DFT results

crystal; space group; case; theory; result
Na2CaOF2; P4/mmm; -; DFT-PBEsol; calculated min. direct gap 2.180 eV
CdPb3STe3; Pmm2; -; DFT-PBEsol; orientationally averaged effective hole mass (harmonic average) 0.558 m_e
GaAl5N6; P31m; under biaxial strain of +1% in the (11-20) plane; SevenNet-l3i5 (machine-learned potential); "E_strain 2.526 meV/atom; direction-averaged in-plane stress σip (positive for tension) 3.714 GPa"
ordered Cd0.25Zn0.75S0.5Se0.5; P3m1; at p = 2 GPa; DFT-PBE; mean atomic volume 22.5 Å3/atom